crystal	space group	theory	remark	mixing enthalpy with respect to Fm-3m Na₂S and Fm-3m K₂S [meV/atom]
K3Na5S4	P-43m	PBEsol	doubtful: the cell and its end members may not have kept one structure	47.94